Computed values

With B3LYP-D4/C-PCM, we obtain for HF2⁻-induced Ge–Ge cleavage of Ge(OH)3-GeH3 in water (cluster model for Ge) (3 additional explicit water molecules, 1 M etchant, associative mechanism) (remark: this method missed its lab check; ωB97M-V's barriers for Ge and SiGe are far above those from measured etch rates) a Gibbs energy rise at 25 °C (between the two points that set ωB97M-V's barrier) of 156.5 kJ/mol.
With r2SCAN+rVV10//rev-vdW-DF2, we obtain for adsorbed C2H2 on Ni–Si-terminated NiSi(010) (lattice constants ordered b < a < c) (remark: the same calculation in rev-vdW-DF2 missed its lab check) an adsorption energy (negative if bound) of -3.11 eV and a formation energy (against CH4(g) and H2(g)) of 1.79 eV.
With r2SCAN molecular dynamics, we obtain for the recoil ejection of Br from the surface of clean Si(100)-p(2×2) buckled-dimer surface after addition of 1.7 HBr per nm² (outermost Br atom with 1 Br-Si bond to the surface, 5.03 eV recoil along the outward surface normal, 1.18 nm² cell, 0 K, single trajectory) a gain in potential energy (at 16.19 fs) of 0.78 eV, a gain in potential energy (at 31.59 fs) of 1.63 eV, a gain in potential energy (at 51.39 fs) of 2.56 eV, a gain in potential energy (at 77.79 fs) of 3.39 eV, a gain in potential energy (at 106.39 fs) of 3.77 eV and a gain in potential energy (at 141.59 fs) of 3.99 eV.
Calculations on tetragonal Ta-Pd compound TaPd (space group No. 129) (r²SCAN geometry) with LAK yield a mean Fermi velocity of 6.24 ×10⁵ m/s.